r²SCAN-D4//PBE0-D3(BJ) run on gas-phase reaction MoCl5(hmds) → MoCl5 + hmds, hmds: bis(trimethylsilyl)amido (remark: not checked against measurements) finished: bond dissociation enthalpy, ΔH_298 = 143.0 kJ mol⁻¹
ωB97M(2)//PBE0-D3(BJ) run on gas-phase reaction Sb(OMe)3 → Sb(OMe)2 + OMe (remark: not checked against measurements) finished: bond dissociation enthalpy, ΔH_298 = 323.6 kJ mol⁻¹
ωB97M(2)//PBE0-D3(BJ) run on gas-phase reaction AlMe2Cl → AlMe2 + Cl (remark: not checked against measurements) finished: bond dissociation enthalpy, ΔH_298 = 514.1 kJ mol⁻¹
ωB97M(2)//PBE0-D3(BJ) run on gas-phase reaction WCl2(OH)4 → WCl(OH)4 + Cl finished: bond dissociation enthalpy, ΔH_298 = 261.4 kJ mol⁻¹
PBE0-D3(BJ) run on gas-phase reaction Ga(dmap)3 → Ga(dmap)2 + dmap, dmap: 1-dimethylamino-2-propoxo (remark: not checked against measurements) finished: bond dissociation enthalpy, ΔH_298 = 370.0 kJ mol⁻¹, reaction entropy at 298 K and 1 bar = 227 J/(mol K)
PBE0-D3(BJ) run on gas-phase reaction As(tBu)Cl2 → AsCl2 + tBu finished: bond dissociation enthalpy, ΔH_298 = 228.4 kJ mol⁻¹, reaction entropy at 298 K and 1 bar = 201 J/(mol K)
ωB97M(2)//PBE0-D3(BJ) run on gas-phase reaction Zn(allyl)Cl → ZnCl + allyl (remark: not checked against measurements) finished: bond dissociation enthalpy, ΔH_298 = 248.2 kJ mol⁻¹
CCSD(T)//PBE0-D3(BJ) run on gas-phase reaction InCl3 → InCl2 + Cl (remark: not checked against measurements) finished: bond dissociation enthalpy, ΔH_298 = 353.5 kJ mol⁻¹
ωB97M-V//PBE0-D3(BJ) run on gas-phase reaction SeMe(NH2) → SeMe + NH2 (remark: not checked against measurements) finished: bond dissociation enthalpy, ΔH_298 = 237.5 kJ mol⁻¹, free energy change ΔG for the reaction at 298 K, 1 bar = 193 kJ mol⁻¹, free energy change ΔG for the reaction at 500 K, 1 bar = 163 kJ mol⁻¹, free energy change ΔG for the reaction at 700 K, 1 bar = 133 kJ mol⁻¹
CCSD(T)//PBE0-D3(BJ) run on gas-phase reaction ZrCp2(OH)2 → ZrCp2(OH) + OH (remark: not checked against measurements) finished: bond dissociation enthalpy, ΔH_298 = 441.4 kJ mol⁻¹
CCSD(T)//PBE0-D3(BJ) run on gas-phase reaction SiCl3(Me-amd) → SiCl2(Me-amd) + Cl, Me-amd: N,N'-dimethylacetamidinato finished: bond dissociation enthalpy, ΔH_298 = 448.0 kJ mol⁻¹
ωB97M(2)//PBE0-D3(BJ) run on gas-phase reaction SiF3(NMe2) → SiF3 + NMe2 (remark: not checked against measurements) finished: bond dissociation enthalpy, ΔH_298 = 445.6 kJ mol⁻¹